DFT-PBEsol gives layered hexagonal (held flat) Al0.67Sc0.33N with La on 16.7% of the cation sites (clamped to the wurtzite phase's (0001) plane at +2% biaxial strain, one quasi-random Al24Sc16La8N48 cell) (remark: not checked against measurements) an energy relative to the wurtzite film of 142.3 meV per formula unit. DFT-r2SCAN gives lanthanum-doped Al0.67Sc0.33N, hexagonal BN-like polymorph with planarity enforced, 8.33% cation-site doping (epitaxially strained to the (0001) plane of the wurtzite phase at +3% biaxial strain, single Al28Sc16La4N48 SQS) (remark: not checked against measurements) an energy relative to the wurtzite film of 154.5 meV per formula unit. DFT-r2SCAN gives planar layered-hexagonal AlN, constrained flat (in-plane cell vectors of the wurtzite phase's (0001) plane scaled by -1% biaxial strain) (remark: not checked against measurements) an energy relative to the wurtzite film of 522.8 meV per formula unit. HSE06 on r2SCAN+rVV10 geometries gives yttrium-doped GaN, hexagonal BN-like polymorph with planarity enforced, 8.33% cation-site doping (epitaxially strained to the (0001) plane of the wurtzite phase at +1% biaxial strain, single Ga44Y4N48 SQS) (remark: not checked against measurements) an energy relative to the wurtzite film of 462.8 meV per formula unit. r2SCAN+rVV10 gives layered hexagonal (held flat) AlN with Lu on 33.3% of the cation sites (clamped to the wurtzite phase's (0001) plane at 0% biaxial strain, one quasi-random Al32Lu16N48 cell) (remark: not checked against measurements) an energy relative to the wurtzite film of 317.8 meV per formula unit. r2SCAN+rVV10 gives layered hexagonal (held flat) AlN with Gd on 33.3% of the cation sites (clamped to the wurtzite phase's (0001) plane at 0% biaxial strain, one quasi-random Al32Gd16N48 cell) (remark: not checked against measurements) an energy relative to the wurtzite film of 375.9 meV per formula unit. r2SCAN+rVV10 gives layered hexagonal (held flat) GaN with Sc on 41.7% of the cation sites (clamped to the wurtzite phase's (0001) plane at +1% biaxial strain, one quasi-random Ga28Sc20N48 cell) (remark: not checked against measurements) an energy relative to the wurtzite film of 203.7 meV per formula unit. r2SCAN+rVV10 predicts that layered hexagonal (held flat) AlN with Mg on 16.7% of the cation sites and Ta on 8.33% of the cation sites (clamped to the wurtzite phase's (0001) plane at -1% biaxial strain, one quasi-random Al36Mg8Ta4N48 cell) (remark: not checked against measurements) has an energy relative to the wurtzite film of 393.5 meV per formula unit. DFT-PBEsol gives scandium-doped GaN, hexagonal BN-like polymorph with planarity enforced, 50% cation-site doping (epitaxially strained to the (0001) plane of the wurtzite phase at -3% biaxial strain, single Ga24Sc24N48 SQS) (remark: not checked against measurements) an energy relative to the wurtzite film of 346.0 meV per formula unit. r2SCAN+rVV10 predicts that scandium-doped GaN, hexagonal BN-like polymorph with planarity enforced, 8.33% cation-site doping (epitaxially strained to the (0001) plane of the wurtzite phase at +2% biaxial strain, single Ga44Sc4N48 SQS) (remark: not checked against measurements) has an energy relative to the wurtzite film of 414.0 meV per formula unit. r2SCAN+rVV10 gives gadolinium-doped GaN, hexagonal BN-like polymorph with planarity enforced, 16.7% cation-site doping (epitaxially strained to the (0001) plane of the wurtzite phase at +3% biaxial strain, single Ga40Gd8N48 SQS) (remark: not checked against measurements) an energy relative to the wurtzite film of 337.6 meV per formula unit. DFT-PBEsol gives lanthanum-doped GaN, hexagonal BN-like polymorph with planarity enforced, 16.7% cation-site doping (epitaxially strained to the (0001) plane of the wurtzite phase at -1% biaxial strain, single Ga40La8N48 SQS) (remark: not checked against measurements) an energy relative to the wurtzite film of 442.9 meV per formula unit. DFT (LDA) gives layered hexagonal (held flat) GaN with Sc on 33.3% of the cation sites (clamped to the wurtzite phase's (0001) plane at +2% biaxial strain, one quasi-random Ga32Sc16N48 cell) (remark: not checked against measurements) an energy relative to the wurtzite film of 203.0 meV per formula unit. DFT (LDA) gives gadolinium-doped AlN, hexagonal BN-like polymorph with planarity enforced, 16.7% cation-site doping (epitaxially strained to the (0001) plane of the wurtzite phase at +1% biaxial strain, single Al40Gd8N48 SQS) (remark: not checked against measurements) an energy relative to the wurtzite film of 334.5 meV per formula unit. DFT-PBEsol gives lanthanum-doped Al0.75Sc0.25N, hexagonal BN-like polymorph with planarity enforced, 16.7% cation-site doping (epitaxially strained to the (0001) plane of the wurtzite phase at +1% biaxial strain, single Al28Sc12La8N48 SQS) (remark: not checked against measurements) an energy relative to the wurtzite film of 226.5 meV per formula unit. HSE06 on r2SCAN+rVV10 geometries gives boron-doped AlN, hexagonal BN-like polymorph with planarity enforced, 16.7% cation-site doping (epitaxially strained to the (0001) plane of the wurtzite phase at -1% biaxial strain, single Al40B8N48 SQS) (remark: not checked against measurements) an energy relative to the wurtzite film of 397.9 meV per formula unit. DFT-r2SCAN gives layered hexagonal (held flat) Al0.67Sc0.33N with Ga on 16.7% of the cation sites (clamped to the wurtzite phase's (0001) plane at +3% biaxial strain, one quasi-random Al24Sc16Ga8N48 cell) (remark: not checked against measurements) an energy relative to the wurtzite film of 116.7 meV per formula unit. HSE06 on r2SCAN+rVV10 geometries gives boron-doped GaN, hexagonal BN-like polymorph with planarity enforced, 16.7% cation-site doping (epitaxially strained to the (0001) plane of the wurtzite phase at +3% biaxial strain, single Ga40B8N48 SQS) (remark: not checked against measurements) an energy relative to the wurtzite film of 361.3 meV per formula unit. DFT (LDA) gives planar layered-hexagonal ZnO, constrained flat (in-plane cell vectors of the wurtzite phase's (0001) plane scaled by +2% biaxial strain) (remark: not checked against measurements) an energy relative to the wurtzite film of 166.5 meV per formula unit. HSE06 on r2SCAN+rVV10 geometries predicts that layered hexagonal (held flat) Al0.75Sc0.25N with Ga on 16.7% of the cation sites (clamped to the wurtzite phase's (0001) plane at +1% biaxial strain, one quasi-random Al28Sc12Ga8N48 cell) (remark: not checked against measurements) has an energy relative to the wurtzite film of 267.1 meV per formula unit. DFT-PBEsol predicts that layered hexagonal (held flat) GaN with La on 8.33% of the cation sites (clamped to the wurtzite phase's (0001) plane at -1% biaxial strain, one quasi-random Ga44La4N48 cell) (remark: not checked against measurements) has an energy relative to the wurtzite film of 507.7 meV per formula unit. HSE06 on r2SCAN+rVV10 geometries predicts that indium-doped AlN, hexagonal BN-like polymorph with planarity enforced, 33.3% cation-site doping (epitaxially strained to the (0001) plane of the wurtzite phase at +1% biaxial strain, single Al32In16N48 SQS) (remark: not checked against measurements) has an energy relative to the wurtzite film of 454.2 meV per formula unit. DFT (LDA) predicts that lutetium-doped GaN, hexagonal BN-like polymorph with planarity enforced, 16.7% cation-site doping (epitaxially strained to the (0001) plane of the wurtzite phase at -3% biaxial strain, single Ga40Lu8N48 SQS) (remark: not checked against measurements) has an energy relative to the wurtzite film of 578.2 meV per formula unit. HSE06 on r2SCAN+rVV10 geometries predicts that boron-doped Al0.67Sc0.33N, hexagonal BN-like polymorph with planarity enforced, 16.7% cation-site doping (epitaxially strained to the (0001) plane of the wurtzite phase at 0% biaxial strain, single Al24Sc16B8N48 SQS) (remark: not checked against measurements) has an energy relative to the wurtzite film of 209.7 meV per formula unit. DFT-r2SCAN predicts that layered hexagonal (held flat) AlN with Sc on 25% of the cation sites (clamped to the wurtzite phase's (0001) plane at +1% biaxial strain, one quasi-random Al36Sc12N48 cell) (remark: not checked against measurements) has an energy relative to the wurtzite film of 225.4 meV per formula unit. DFT-r2SCAN gives layered hexagonal (held flat) GaN with In on 33.3% of the cation sites (clamped to the wurtzite phase's (0001) plane at -1% biaxial strain, one quasi-random Ga32In16N48 cell) (remark: not checked against measurements) an energy relative to the wurtzite film of 551.7 meV per formula unit. r2SCAN+rVV10 predicts that lanthanum-doped GaN, hexagonal BN-like polymorph with planarity enforced, 33.3% cation-site doping (epitaxially strained to the (0001) plane of the wurtzite phase at +2% biaxial strain, single Ga32La16N48 SQS) (remark: not checked against measurements) has an energy relative to the wurtzite film of 295.5 meV per formula unit. DFT (LDA) gives scandium-doped AlN, hexagonal BN-like polymorph with planarity enforced, 41.7% cation-site doping (epitaxially strained to the (0001) plane of the wurtzite phase at +2% biaxial strain, single Al28Sc20N48 SQS) (remark: not checked against measurements) an energy relative to the wurtzite film of 16.8 meV per formula unit. DFT-r2SCAN predicts that layered hexagonal (held flat) GaN with Y on 16.7% of the cation sites (clamped to the wurtzite phase's (0001) plane at +1% biaxial strain, one quasi-random Ga40Y8N48 cell) (remark: not checked against measurements) has an energy relative to the wurtzite film of 400.1 meV per formula unit. DFT-PBEsol predicts that layered hexagonal (held flat) Al0.75Sc0.25N with Y on 8.33% of the cation sites (clamped to the wurtzite phase's (0001) plane at 0% biaxial strain, one quasi-random Al32Sc12Y4N48 cell) (remark: not checked against measurements) has an energy relative to the wurtzite film of 230.2 meV per formula unit. HSE06 on r2SCAN+rVV10 geometries predicts that AlN, layered hexagonal, buckling suppressed by constraint, cation-site dopants Mg (25%) and Ta (12.5%) (epitaxially strained to the (0001) plane of the wurtzite phase at +2% biaxial strain, single Al30Mg12Ta6N48 SQS) (remark: not checked against measurements) has an energy relative to the wurtzite film of 107.5 meV per formula unit. r2SCAN+rVV10 predicts that layered hexagonal (held flat) AlN with Ca on 8.33% of the cation sites and Si on 8.33% of the cation sites (clamped to the wurtzite phase's (0001) plane at +1% biaxial strain, one quasi-random Al40Ca4Si4N48 cell) (remark: not checked against measurements) has an energy relative to the wurtzite film of 391.9 meV per formula unit.